HISS run on interstitial H at the interface between SiO2 and Si0.75Ge0.25(110) strained to the Si lattice, 8.5 Å deep in Si0.75Ge0.25 from interface 2, bonded to 2 Si in the +1 charge state and to 1 Si in the -1 state (remark: one site in one model; a metastable level in HSE06; the same calculation in HSE06 missed its lab check) finished: trap energy ET − EV for the +1/0 transition, with respect to the Si0.75Ge0.25 valence band = 1.05 eV, trap energy ET − EV for the 0/-1 transition, with respect to the Si0.75Ge0.25 valence band = 0.41 eV
r2SCAN run on Si dangling bond (backed by two Ge and one O) with added O near the interface of HfO2/SiO2 on Si0.75Ge0.25(001) strained to Si, Si0.75Ge0.25 side of interface 4, the lower (001) face of Si0.75Ge0.25 against SiO2, 0.4 Å in (remark: one site in one model; one charge is only metastable; a lower structure may be missing; the passivant also bonds to other atoms; includes a wider rearrangement of the stack; the same calculation in HSE06 missed its lab check) finished: trap energy ET − EV for the 0/-1 transition, with respect to the Si0.75Ge0.25 valence band = -0.41 eV